First-principles data

monoclinic Cl9 Na1 Tl3 V2 [C2/m] by r2SCAN+U+rVV10 → formation enthalpy -1.46 eV/atom
monoclinic La6 Ni1 Pt2 [P2₁/c] by r²SCAN → plasma energy 1.81 eV, RMS Fermi velocity 2.09 ×10⁵ m/s, ρ_0 × λ 34.3 ×10⁻¹⁶ Ω m², lowest free-carrier plasma energy 1.72 eV, maximum plasma frequency 1.91 eV, ρλ along the most favorable axis 32.0 ×10⁻¹⁶ Ω m²
orthorhombic Pt2 Sb3 Sr3 [Cmcm] by r2SCAN+rVV10 → real permittivity ε′ at 633 nm 5.6, imaginary relative permittivity (2nk) at 633 nm 14
orthorhombic Ca1 Cd2 Pd1 [Pnma] by r²SCAN → formation enthalpy -0.53 eV/atom
ScCo4P2 [P42/mnm] by r²SCAN → colour parameter L* 78, color coordinate a* 2, b* value 4, CIELAB chroma 4
hexagonal Ga3 La3 Pt2 [P6̄2m] by r²SCAN → Ga 4s PDOS per atom integrated over occupied states 1.2, DOS-weighted average of E − E_F over occupied Ga 4s states -5.77 eV, Ga 4p PDOS per atom integrated over occupied states 2.0, DOS-weighted average of E − E_F over occupied Ga 4p states -2.05 eV
Co4GeN [C2/c] by r²SCAN → net spin moment 0.00 μB/atom
tetragonal Ce4 O10 U1 [I4/m] by HSE → size of the largest magnetic moment inside any uranium atomic sphere 0.89 μ_B, size of the largest magnetic moment inside any cerium atomic sphere 0.49 μ_B
monoclinic Ba3 Ca1 Mo2 O9 [C2] by HSE → size of the largest magnetic moment inside any molybdenum atomic sphere 0.46 μ_B
triclinic Cl3 H9 N3 Sc1 [P1̄] by r2SCAN+rVV10 → m_e* at 4° from the (010) plane normal 4.5 m_0, effective mass of electrons at an angle of 13° to [101] 14 m_0, effective mass of electrons at an angle of 15° to [101̄] 22 m_0
monoclinic La1 Pd4 Y3 [Pm] by r²SCAN → colour parameter L* 76, color coordinate a* 1, b* value 7, CIELAB chroma 7
CuFeBr4 [C2221] by r2SCAN+U+rVV10 → net spin moment 0.00 μB/atom
rhombohedral O8 Rb1 S2 Tl1 [R32] by r²SCAN → ρ_calc 4.46 g cm⁻³
rhombohedral Cd1 Se1 Te1 Zn1 [R3m] by HSE → calculated VBM–CBM gap 1.65 eV
cubic Fe4 Pd1 W1 [F4̄3m] by r²SCAN → colour parameter L* 80, color coordinate a* 0.00, b* value 3, CIELAB chroma 3
monoclinic Bi2 Te6 Tl3 Y1 [C2/m] by r2SCAN+rVV10 → distance to the convex hull 6 meV/atom, cohesive energy per atom 3.27 eV/atom, ρ_calc 7.53 g cm⁻³, formation energy per atom including spin-orbit coupling -0.567 eV/atom